| compound | space group | case | method | remark | result | experiment |
|---|---|---|---|---|---|---|
| orthorhombic TiSe | Pnma, no. 62 | - | PBE | doubtful: the cells may differ in a second way, such as a distortion that only some of them made, so their differences needn't come from the stated change | density of states within about 0.2 eV of the Fermi level 0.541 states/eV per atom | - |
| orthorhombic HfTi₃N₂(010) slab | Amm2, no. 38 | 13.9-Å-thick slab | PBEsol | - | density of states within about 0.2 eV of the Fermi level 0.688 states/eV per atom | - |
| monoclinic HfNbTe₄ | P2/m, no. 10 | - | r2SCAN+D3(BJ) | - | density of states within about 0.4 eV of the Fermi level 0.514 states/eV per atom | - |
| cubic Pd₂Si | Fm-3m, no. 225 | Au-for-Pd substitution (AuPd), 1/16 substitution | PBE | doubtful: it includes the strain energy of another functional's geometry | substitution energy 1.14 eV | - |
| wurtzite AlN | P63mc | (10-10) surface, 13.5 Å film | HSE06@PBE | - | calculated band gap 4.01 eV | bulk AlN (wurtzite, P63mc): band gap 6.02 eV (298 K) |
| TaMo₃Se₈ | - | two-dimensional (2D) nanosheet | r2SCAN+rVV10 | - | density of states within about 0.4 eV of the Fermi level 0.320 states/eV per atom | - |
| monoclinic Zr₂Mo₃WN₆ | Cm, no. 8 | - | BLYP | - | density of states within about 0.4 eV of the Fermi level 0.311 states/eV per atom | - |
| CrP | - | film, in (001) orientation,, film thickness ~9 Å | PBEsol | doubtful | work function 4.95 eV | - |
| Mg2HgZnO4 | Amm2 | neutral Zn vacancy, 32-atom cell, from the pure elements | r²SCAN | - | defect formation energy 5.93 eV | - |
| orthorhombic TlInZr₂O₆ | Amm2, no. 38 | - | PBE | - | calculated band gap 2.81 eV | - |
| Y2O2Te | I4/mmm | (100) surface, 7.8 Å film | LDA | - | ionization potential 3.16 eV | - |
| monoclinic HfZrN₂ | C2/m, no. 12 | - | PBE | - | bulk modulus 252 GPa | - |
| cubic Cs₂SnCl₆ | Fm-3m, no. 225 | neutral H in an interstitial position (Hᵢ), 36-atom cell, μ_i = μ_i(pure element) | PET-OMat-S (machine-learned potential) | - | defect formation energy 0.75 eV | - |
| trigonal ZrSnS₄ | P3m1, no. 156 | N-for-S substitution (NS) (site 3 of 8), 1/24 substitution | LDA | doubtful: it includes the strain energy of another functional's geometry | substitution energy 2.70 eV | - |
| rhombohedral HfZrNi₂Sn₂(11-20) slab | R3m, no. 160 | 8.5-Å-thick slab | PET-OMat-S (machine-learned potential) | - | surface energy 1.78 J/m² | - |
| monoclinic GaAlN₂ | Cm, no. 8 | neutral vacancy on the Ga sublattice (VGa) (site 2 of 3), periodic cell with 36 atoms | PBEsol | - | mean outward shift of the defect site's first shell of neighbours 0.171 Å; largest shift of a host atom 0.195 Å | - |
| rhombohedral Ga₇P₄Sb₃ | R3, no. 146 | - | r2SCAN+SOC | - | volume 23.5 Å³ per atom | - |
| gamma-GaSe | R3m | sheet, 1 layer | PBE+D3(BJ) | - | electron affinity 3.80 eV | GaSe (phase not stated): electron affinity 3.35 eV |
| cubic CdO | F-43m, no. 216 | - | MACE-MPA-0 (machine-learned potential) | - | shear modulus (Hill average) 17.80 GPa; Young's modulus (Hill average) 50.08 GPa; elastic constant C11 100.0 GPa; elastic constant C12 83.83 GPa; elastic constant C44 29.96 GPa; Poisson's ratio (Hill average) 0.406 | - |
| monoclinic YSc₄N₅(100) slab | C2/m, no. 12 | 4.7-Å-thick slab | PET-OMat-S (machine-learned potential) | - | surface energy 2.86 J/m² | - |
| Zr5C2N3 | R-3m | - | RPBE | doubtful: it includes the strain energy of another functional's geometry | energy of formation -1.32 eV per atom | - |
| orthorhombic SnGeO₄(010) slab | Cmmm, no. 65 | 9.8-Å-thick slab | r²SCAN | - | ionization potential 7.48 eV | - |
| MgSnN2 | P-6m2 | neutral Li interstitial, 32-atom cell, from the pure elements | PBEsol | - | defect formation energy -0.24 eV | - |
| triclinic MnBi₂Se₂Te₂ | P1, no. 1 | I-for-Se substitution (ISe) (next to 3 Bi), 1/8 substitution | LDA | - | calculated widest gap near the Fermi level 0.602 eV; calculated gap between filled and empty levels 0.000 eV | - |
| orthorhombic TaWGe₄ | Cmmm, no. 65 | - | PBEsol | - | density of states within about 0.2 eV of the Fermi level 0.280 states/eV per atom | - |
| CuPt-ordered AlGaAs₂ | - | neutral vacancy on the Ga sublattice (VGa), 28-atom cell, μ_i = μ_i(pure element) | r²SCAN | doubtful: it includes the strain energy of another functional's geometry | defect formation energy 4.30 eV | - |
| rhombohedral CdSnSbBi(11-20) slab | R3m, no. 160 | 7.0-Å-thick slab | PET-MAD-S 1.6 (machine-learned potential) | - | surface energy 0.43 J/m² | - |
| emplectite CuBiS₂(100) slab | - | 15.4-Å-thick slab | r²SCAN | - | ionization potential 4.53 eV | - |
| antifluorite Li₂S(111) slab | Fm-3m, no. 225 | 13.2-Å-thick slab | HSE03 | - | electron affinity 1.03 eV | - |
| hexagonal diamond Sn(0001) slab | - | hydrogen-terminated film, 15.2 Å thick | PBEsol | - | work function 4.41 eV | - |
| Sc2Ge2S5 | P-3m1 | sheet, 1 layer | r2SCAN+rVV10 | - | electron affinity 5.01 eV | - |
| trigonal Si₃Ge₂Sn | P3m1, no. 156 | - | PBEsol | without LO-TO splitting | top optical phonon 463 cm⁻¹ | - |